intermetallic NiCu6Zn (space group P4/mmm, #123) by TPSS → computed electronic band gap 0.0 eV
ordered Mg0.5Cd0.5S0.5Se0.5 (space group P3m1, #156), +2% biaxial strain in the (0001) plane by M05-2X → computed electronic band gap 4.5 eV
intermetallic Y2PtPd (space group Fm-3m, #225) by HSEsol → computed electronic band gap 0.0 eV
SrRu2GeP (space group I4mm, #107) by HSE06 → computed electronic band gap 0.0 eV